Crystal	measured	Method	Result
antifluorite beryllium carbide	-	RPBE	C33 555 GPa; C44 194 GPa; C66 194 GPa
chalcopyrite copper aluminium diselenide	a = 5.617, c = 10.92 Å (chalcopyrite, 298 K)	r2SCAN	unit cell dimension a 5.590 Å; c 11.039 Å